crystal	symmetry	method	formation energy per atom [eV per atom]
Cs2MnI4	P21/m	r2SCAN+U+rVV10	-1.41
CrPd<sub>12</sub>In<sub>3</sub>	P4/mmm	r2SCAN	-0.40
Mn<sub>9</sub>TiO<sub>20</sub>	C2/m	r2SCAN+U	-1.89
KBa<sub>2</sub>AcF<sub>8</sub>	I-4m2	r2SCAN	-4.11
K3PmDy2Se6	C2/m	r2SCAN+rVV10	-2.05
BaCo<sub>2</sub>Al<sub>3</sub>	Cmcm	r2SCAN	-0.29
FeCo<sub>3</sub>Zn<sub>2</sub>	Cmmm	r2SCAN	0.00
ZrOsAs	P-62m	r2SCAN	-0.72
PaIrS<sub>4</sub>	Cccm	r2SCAN	-1.21
PuO<sub>2</sub>(SeO<sub>3</sub>)	P2<sub>1</sub>/m	r2SCAN+rVV10	-1.96
Rb<sub>2</sub>Cu<sub>2</sub>HfTe<sub>4</sub>	C222	r2SCAN+rVV10	-0.85
ZrCoGe3	Pbcm	r2SCAN	-0.40
Nb<sub>2</sub>SiTe<sub>4</sub>	P-1	r2SCAN+rVV10	-0.57
Ba<sub>2</sub>InSn<sub>3</sub>	Cm	r2SCAN	-0.67
Ra<sub>2</sub>GdNbO<sub>6</sub>	Fm-3m	r2SCAN	-3.29
Rb<sub>2</sub>SnI<sub>2</sub>Br<sub>2</sub>	I4/mmm	r2SCAN+rVV10	-1.34
Mg3RhAu	Cmcm	r2SCAN	-0.47
LiCaBr<sub>3</sub>	P2<sub>1</sub>/m	r2SCAN+rVV10	-2.06
CaLaON	P4/mmm	r2SCAN	-2.30
Zr<sub>4</sub>MnN<sub>2</sub>	Cmcm	r2SCAN	-1.14
Rb<sub>4</sub>Y<sub>3</sub>PaS<sub>8</sub>	R-3m	r2SCAN+rVV10	-2.05
Li<sub>2</sub>FeIn(P<sub>2</sub>O<sub>7</sub>)<sub>2</sub>	P1	r2SCAN+U	-2.42
CsRb2Tl3Br6	C2/m	r2SCAN+rVV10	-1.45
Tl<sub>2</sub>AgTeO<sub>6</sub>	R3	r2SCAN	-0.78
Sr2Zn6Ge3	P-62m	r2SCAN	-0.38
Ba<sub>2</sub>In<sub>4</sub>Ga<sub>3</sub>Ge	P-4m2	r2SCAN	-0.47
Bi<sub>14</sub>MoO<sub>24</sub>	I4/m	r2SCAN	-1.28
KRu<sub>2</sub>P<sub>2</sub>	I4/mmm	r2SCAN	-0.74
Rb<sub>3</sub>ZnSn<sub>4</sub>	Pmmn	r2SCAN	-0.27
Cu8O8(NO3)	Fmm2	r2SCAN	-0.61
KNaNpBr<sub>6</sub>	P-31c	r2SCAN+rVV10	-1.76
LaYbSe3	Cmcm	r2SCAN+rVV10	-2.13